First-principles data

r2SCAN meta-GGA predicts that RhAu5 in Amm2 has a states at the Fermi level per eV per atom of its element (Rh 4d) of 1.46 and a states at the Fermi level per eV per atom of its element (Au 5d) of 0.10.

r2SCAN+rVV10 predicts that CdGa₂Br₆ in C2/c has a hole mass (at 16° from a) of 0.98 m_e, a hole mass (at 16° from the normal to the ab plane) of 4.1 m_e and a hole mass (along b) of 10 m_e.

r2SCAN meta-GGA gives Ta₆VMo in I4/mmm a shear modulus of 73.2 GPa, a Young's modulus of 196 GPa, a Poisson ratio of 0.34, a density of 14.8 g/cm³, a hydrostatic bulk modulus of 199 GPa and a universal anisotropy index of 0.03.

r2SCAN meta-GGA gives Ag₄AuAl in Cmmm a states at the Fermi level of 0.27 per eV per atom.

r2SCAN+rVV10 gives Y₄SnBiSe₂ in P2/m an electrons per atom (filled shells, Y 4d) of 2.0, a band centre from the Fermi level (filled shells, Y 4d) of -3.07 eV, an electrons per atom (filled shells, Sn 5s) of 1.3, a band centre from the Fermi level (filled shells, Sn 5s) of -7.51 eV, an electrons per atom (filled shells, Sn 5p) of 3.2 and a band centre from the Fermi level (filled shells, Sn 5p) of -1.84 eV.

r2SCAN meta-GGA gives La5RhZn4 in P4/mmm a wavelength (dip in reflectance) of 630 nm and a reflectance (dip in reflectance) of 54 %.

r2SCAN shifted to the HSE06 gap gives La2ScAlO6 in P21/c a refractive index at 589 nm (nearly perpendicular to the ab plane) of 2.07, a refractive index at 589 nm (along b) of 2.08 and a refractive index at 589 nm (at 5° from a) of 2.11.

r2SCAN shifted to the HSE06 gap gives SrScNpO₆ in P3̄1c a refractive index at long wavelengths of 2.02, an electronic permittivity of 4.08, a refractive index at 589 nm of 2.09, a birefringence at long wavelengths of 0.159, a birefringence at 589 nm of 0.178 and a Abbe number of 19.

r2SCAN+rVV10 gives La₄Cu₃Sb₈ in I4̄2m an absorption of a small sphere in water (400 to 700 nm) of 14 μm²/μm³ and an absorption of a small sphere in water (700 to 1350 nm) of 8.0 μm²/μm³.

r2SCAN meta-GGA gives Ca₂Au₂Ga in Immm an absorption of a small sphere in water (400 to 700 nm) of 33 μm²/μm³ and an absorption of a small sphere in water (700 to 1350 nm) of 4.8 μm²/μm³.

r2SCAN meta-GGA predicts that AgTi₆S₁₂ in C2/m has a shear modulus of 23.0 GPa, a Young's modulus of 57.8 GPa, a Poisson ratio of 0.25, a density of 3.36 g/cm³, a hydrostatic bulk modulus of 29.2 GPa and a universal anisotropy index of 6.2.

r2SCAN meta-GGA gives Mn₂Pd₄GaSb in R3̄m a net moment of 1.1 μB/atom.